Calculated properties

When O-site Cl (next to 1 Mg and 3 Zn) in Mg2CdZnO4 in P3m1 (25% Cl) is calculated with DFT-PBE, the theoretical widest gap near the Fermi level is 0.318 eV and the theoretical gap between filled and empty levels is 0.000 eV.
When γ-MoC in P-6m2 is calculated with DFT-PBEsol, the lattice constant a is 2.889 Å, the lattice constant c is 2.805 Å, the density is 8.843 g/cm³, the mean distance to the nearest neighbour is 2.179 Å and the shortest distance between two atoms is 2.179 Å. Measurements on MoC (P-6m2) find a = 2.893 Å (simple hexagonal) and a density of 8.7 g/cm³ (γ, hexagonal).
We ran rev-vdW-DF2 on WTiSe2Te2 in P-6m2 and found that its density of states within about 0.4 eV of the Fermi level is 0.500 states/eV per atom.
When Pd2Pt2Cd8Mg3Zn in Fmm2 is calculated with PET-OMAD-S (machine-learned potential), the shear modulus (Hill average) is 35.00 GPa, the Young's modulus (Hill average) is 93.80 GPa, the highest zone-centre vibration of the computed cell is 299.4 cm⁻¹ and the energy of mixing from PdPtCd4Zn2 and PdPtCd4Mg2 in the Pmm2 structure is -3.747 meV/atom.